DFT results

1. Sc₂Co₃Al (R3̄m), Cd at the Al position, 1 in 4: LDA mean density of states in a window of roughly ±0.4 eV centred on E_F 1.273 states/eV per atom
2. Ni₆BSi₂ (P31m), Ga at the Si position, 1 in 6: r2SCAN+SOC mean density of states in a window of roughly ±0.4 eV centred on E_F 0.496 states/eV per atom